Computed values

ωB97X-D3(BJ) predicts that gaseous Sb(CF3)3 (name: tris(trifluoromethyl)antimony) has a zero-point vibrational energy of 1.138 eV.
rev-vdW-DF2 gives the band of the umbrella of SiH3 bonded to Si (one mode per cell) at the reacting site after the step Si2H6(g) → Si2H5* + H* (at the two atoms of one dimer (bare Si and bare Ge)) on Si(001)-2×1 with all other surface sites capped by H (simulation cell of 2.4 nm²) (remark: the product may have lower forms) a harmonic frequency of 838 cm^-1.
ωB97X-D3(BJ) predicts that the transition state of the gas-phase ligand exchange Rh(CH2CHCH2)3 + SiH(CH3)3 → RhH(CH2CHCH2)2 + Si(CH2CHCH2)(CH3)3 (singlet path) has a length of the Rh-C bond being cleaved of 2.34 angstrom, a Mayer bond order of the scissile rhodium–carbon bond of 0.42, a length of the Si-H bond being cleaved of 2.00 angstrom, a Mayer bond order of the scissile silicon–hydrogen bond of 0.21, a distance between the Rh and H atoms of the bond being made of 1.56 angstrom and a forming-bond Rh-H Mayer BO of 0.65.
B3LYP-D4/C-PCM predicts that the second transition state in the aqueous cleavage of the Ge-N bond of Ge(OH)3-NHGe(OH)3 (a cluster model of the oxidised surface of a nitride of Ge) by water (3 further explicit waters, in pure water, associative path; at this point: 2 H transfers) has a germanium–nitrogen separation along the bond to the leaving group of 1.975 angstrom and an imaginary-mode frequency ν_i (magnitude) of 729 cm^-1.
r2SCAN ΔSCF on r2SCAN+rVV10 geometries gives an N atom (in C5H9N2, which has no bond to the surface; bonded to 3 C; one of 2 alike) of reacted 1,3-dimethylimidazol-2-ylidene (turned into C5H9N2 (with H from the slab, with no bond to the surface)) on ruthenium (0001) bearing a complete H adlayer in the fcc positions (coverage 0.99 × 10¹⁴ cm⁻²) (remark: not checked against measurements; other products may be lower; a charge-transfer final state, so the main line may lie higher) a core-level N 1s binding-energy shift (relative to N bonded to 3 C in gaseous IMe, after adding the adsorbate-free surface's work function) of 1.10 eV and a final-state (screening) part of the N 1s shift (relative to N bonded to 3 C in gaseous IMe, after adding the adsorbate-free surface's work function) of -2.74 eV.
RPBE//rev-vdW-DF2 predicts that CoB (Pnma) (remark: not checked against measurements) has a Δ_fH at T = 298 K within the harmonic approximation of -0.375 eV/atom.
r2SCAN+rVV10//rev-vdW-DF2 predicts that splitting of chemisorbed SiBr2I into adsorbed SiBrI and a bromine adatom on Si-terminated C54-type TiSi2(111) (remark: not checked against measurements) has a reaction energy E_rxn, non-interacting separate adsorbates of -0.06 eV.
LAK on r2SCAN geometries gives an O atom (bonded to 2 In and 1 Ga; 1.56 Å from the defect) at interstitial H (charge -1; as a hydroxyl; nearest metals In at 2.4 Å, In at 2.4 Å, In at 2.5 Å, In at 2.9 Å and Ga at 3.0 Å) in amorphous 4:1:1 indium-gallium-zinc oxide (remark: such values missed their lab check; a learned potential made the glass; metals trap two of the electrons, and in HSE06 such forms are almost never as stable as charge +1; includes a lasting rearrangement of the glass) a ¹⁷O C_Q of 3.79 MHz.
r2SCAN-D4//ωB97X-D3(BJ) predicts that gaseous Se(iPr)Cl (name: chloro(isopropyl)selenium) (remark: not checked against measurements) has a vertical ionization energy of 8.42 eV, an adiabatic ionization potential of 8.33 eV, a vertical electron affinity (VEA) of 0.23 eV, an electron affinity E(optimized neutral) − E(optimized anion) of 1.58 eV and an E(neutral) − E(anion) at the anion's equilibrium geometry of 2.82 eV.
HSE06 gives Co_W with an adjacent Se vacancy in freestanding single-layer 2H-WSe2 (remark: such sites, shapes and spins missed their lab check) a nearest-neighbor Co–Se distance in charge state -1 of 2.25 angstrom, a Co Bader charge, charge state -1 of 0.34 e, a spin magnetic moment per supercell, charge state -2 of 1 Bohr magnetons, a nearest-neighbor Co–Se distance in charge state -2 of 2.24 angstrom and a Co Bader charge, charge state -2 of 0.35 e.
rev-vdW-DF2 predicts that scission of surface-bound Al(CH3)Cl2 into surface-bound AlCl2 and CH3 on Rh(111) has a r(Al···C) of the scissile bond in the transition structure of 2.37 angstrom, an imaginary frequency of the transition state (magnitude, rigid slab) of 32 cm^-1, a net atomic Bader charges summed over the adsorbate in the transition state of 0.47 e and a ZPE correction to E_a,fwd of -0.02 eV.
r2SCAN + spin-orbit coupling + Boltzmann transport with a constant mean free path gives HfGa (Pbcm) (r²SCAN geometry, cell setting with c < b < a) (remark: the same calculation in r2SCAN missed its lab check; so anisotropic that a polycrystal's value can lie far from the mean) an ordinary low-field Hall coefficient R_H for B ∥ a at 295 K (negative for electrons) of -4.26 ×10⁻¹⁰ m³/C, an ordinary low-field Hall coefficient R_H for B ∥ b at 295 K (negative for electrons) of 1.05 ×10⁻¹⁰ m³/C, an initial slope dρ_H/dB of the ordinary Hall resistivity at 295 K for B ∥ c (negative if electron-like) of -9.46 ×10⁻¹⁰ m³/C and a low-field ordinary Hall constant at 295 K, averaged over field directions (positive if hole-like) of -4.22 ×10⁻¹⁰ m³/C.
HSE06 on r2SCAN+rVV10 geometries predicts that Mg-substituted polar orthorhombic ZrO2 with Mg on 3.12% of cation sites and 1.56% of the O sites vacant to compensate it (ε = -1% (biaxial), (001) film, Zr31MgO63 SQS supercell, uniform P reversal, spacer and polar layers trading places) has a calculated bandgap energy (at the transition state) of 5.38 eV.
ωB97X-D3(BJ) gives the abstraction reaction SiBr4 + SiCl3 → SiBr3 + SiBrCl3 in the gas phase a ΔS_r(T = 298 K, P = 1 bar) of 13.1 J/(mol K) and a ZPE contribution to the enthalpy of reaction of 0.7 kJ mol⁻¹.
optB88-vdW//rev-vdW-DF2 predicts that the reaction Co(EtCp)2* → Co(EtCp)* + (EtCp)* on Si-terminated CoSi2(111) (remark: the same calculation in rev-vdW-DF2 missed its lab check; the saddle is mainly another motion than the bond's breaking) has an E_a from the adsorbed reactant of 2.04 eV and an E_a,app (from the gas-phase reactant) of 0.09 eV.
r2SCAN with semicore states gives an O atom (bonded to 4 In at 2.10 to 2.48 Å) in a-InGaZnO4 obtained at a quenching rate of 270 K ps⁻¹ (sample 8, generated by quenching, no defect introduced) (remark: such values missed their lab check; a learned potential made the glass) a ¹⁷O C_Q of -1.53 MHz.
HSE06 on r2SCAN geometries predicts that a Ga atom (bonded to 4 O; 2.38 Å from the defect) at an O vacancy (charge 0; the missing O was bonded to 3 Ga; nearest metals Ga at 1.6 Å, Ga at 1.6 Å, Ga at 2.4 Å, Ga at 3.2 Å and Zn at 3.4 Å) in amorphous In-Ga-Zn oxide (In:Ga:Zn = 1:2:1) (remark: such values missed their lab check; a learned potential made the glass) has a NQCC C_Q for Ga-71 of 22.2 MHz.
r2SCAN gives monoclinic (P21/c) Hf0.5Zr0.5O2 with Ga on 12.5% of the cation sites and Ta on 12.5% of the cation sites (stress-free, one quasi-random Hf12Zr12Ga4Ta4O64 cell) (remark: not checked against measurements) an average high-frequency dielectric constant ε_∞ of 4.75.
HSE06 ΔSCF on r2SCAN+rVV10 geometries gives a surface Mg atom (bonded to 5 O, and to O of the adsorbate; level with the adsorbate-free surface's top heavy atom; one of 2 alike) beside intact adsorbed H2O2 on bare, unpassivated (100) MgO (coverage 0.71 × 10¹⁴ cm⁻²) a Mg 2p3/2 binding energy shift relative to the substrate peak of 0.90 eV.
harmonic transition-state theory on RPBE//rev-vdW-DF2 gives SiH3I* → SiH2I* + H* on the Si-terminated NiSi2(111) surface a log10(k_rev/s⁻¹) at 300 °C, per site at unit coverages of 2.0 and a log₁₀ of the surface reaction probability per collision from the gas phase at 300 °C of -9.9.
RPBE on rescaled rev-vdW-DF2 geometries predicts that the Pd(111) slab with a single S-for-Pd substitution at 2.3 Å depth (S shifts off the site during geometry optimization) (remark: the same calculation in rev-vdW-DF2 missed its lab check on pure metals) has an E_sub (S from H2S(g) − H2(g), Pd to Pd(s)) of 0.24 eV and an E_segr from a like site at 4.5 Å depth to this site (negative if exothermic) of -0.21 eV.
optB88-vdW//rev-vdW-DF2 predicts that the reaction Ni(iPr-amd)* → Ni* + iPr-amd* on Ni-terminated δ-Ni2Si(100) (axes b < a < c) (iPr-amd: N,N'-diisopropylacetamidinate) (remark: the same calculation in rev-vdW-DF2 missed its lab check) has an E_a from the adsorbed reactant of 0.52 eV.
r2SCAN gives Cr on B's site in zinc-blende BP (F-43m) (charge +1, 2 unpaired electrons) a Cr off-site displacement Δr of 0.00 angstrom.
PBE0-D3(BJ)/SMD//B3LYP-D4 gives the aqueous oxidation of the Ge-Si bond of Ge(SiH3)3-SiH3 (a cluster model of SiGe) by HO2⁻ (3 further explicit waters, etchant at 1 mol/L, multistep oxidation) (remark: this method missed its lab check; the vibrations don't confirm a saddle) a G(TS1) − G(separated reactants) for Si–O formation at 25 °C of 37.6 kJ mol⁻¹.
HSE06 predicts that a Ta_Ti center in tetragonal lead(II) titanate (remark: a further charge may be stable; this method missed its lab check) has an upper limit of the stable charge-state range of 1 e and a lowest stable defect charge state of 0.00 e.
r2SCAN-D4/SMD//B3LYP-D4 predicts that the oxidation of the Ge–Ge bond in the germanium cluster model GeH(GeH3)(OH)–GeH3 by peracetic acid in aqueous solution (extra explicit H2O: 3, etchant: 1 mol/L, reaction type: multistep oxidation) (remark: this method missed its lab check; ωB97M-V's barriers for Ge and SiGe are far above those from measured etch rates) has an activation free energy at 25 °C (largest rise from the reactants or any earlier minimum) of 66.7 kJ mol⁻¹ and a log10(k_Eyring/s⁻¹) per bond at 25 °C with 1 mol/L etchant of 1.1.
HSE06 on r2SCAN+rVV10 geometries gives a hydrogen ion (proton) bound to O at the 180° ferroelectric domain wall on (110) in polar orthorhombic (Pca2₁) HfO2 (with the tetragonal pattern reversed and the polar layers in register, charge +1, defect at (0.25, 0.75, 0.25) of the non-polar parent's cell, 3-fold O site, one defect per 73 Å² of wall, wall moving with oxygen crossing the cation plane) (remark: not checked against measurements; depends on the cell's width; a lower path may be missing; uncorrected for its images' field, which can attract the wall) an easier-direction activation barrier for a domain-wall step across the defect of 0.244 eV, a ΔE‡ of the domain-wall step through the defect, harder direction of 0.365 eV, a maximum cumulative energy rise as the domain wall passes the defect, easier direction of 0.471 eV and an E_a for domain-wall motion past the defect (overall, hard direction) of 0.472 eV.
r2SCAN+rVV10 predicts that a free-standing (110) film of 8 cation layers cut from polar orthorhombic (Pca21) ZrO2 (polar axis c, at +1.5% biaxial strain, bare) (remark: not checked against measurements; the k-mesh can miss a band edge) has an electron affinity (EA) based on the bulk conduction band edge, averaged over the top and bottom surfaces of 1.78 eV.
ωB97X-D3(BJ) predicts that gaseous Ni(CO)3(thf) (name: tricarbonyl(tetrahydrofuran)nickel) has a zero-point vibrational energy of 3.898 eV.
rev-vdW-DF2//r2SCAN+rVV10 gives the reaction O-H* + SiH4 → O-SiH3* + H2 on OH-terminated amorphous Al2O3 (7.2 OH nm⁻²) (supercell area of 1.11 nm²) (remark: r2SCAN+rVV10 missed its lab check on barriers; a higher saddle may lie on the way; an unconfirmed saddle; one patch of a glass that a learned potential made; other bonds change too; the slab has a lower form) a saddle-point energy relative to the isolated reactants of 0.40 eV.
CCSD(T)//ωB97X-D3(BJ) gives the gas-phase ion-pair formation e⁻ + Te(iPr)Cl → TeCl⁻ + iPr⁺ + e⁻ (remark: not checked against measurements) a minimum energy thermochemically required for the reaction at 0 K of 7.22 eV.
LAK on r2SCAN geometries gives a Zn atom (bonded to 4 O; 3.89 Å from the defect) at an O vacancy holding two H (charge +2; as one H on metal and a hydroxyl; the missing O was bonded to 2 In and 2 Zn; nearest metals Zn at 1.8 Å, Zn at 2.3 Å, In at 2.5 Å, In at 2.6 Å and Zn at 2.8 Å) in amorphous In-Zn oxide (In:Zn = 1:3) (remark: such values missed their lab check; a learned potential made the glass) a zinc-67 quadrupolar coupling C_Q of 16.7 MHz.